According to r2SCAN meta-GGA, ZnMg₃STe₃ (R3m) (constrained to the Cd₃ZnSTe₃ lattice) has a lowest optical phonon at the zone centre (negative if imaginary) of 34.97 cm⁻¹. At the HISS level, MnFeZn4 (P4/mmm) (-0.8% uniaxial strain along [100]) shows a computed band gap of 0.00 eV.